DFT results

Task: estimate the PET-OMat-S (machine-learned potential) result for Au₆In₂Bi₃Sb (Pm).
Answer: bulk modulus 70 GPa

Task: estimate the PBEsol result for Nb3W6Ta2Mo (Immm).
Answer: bulk modulus 265 GPa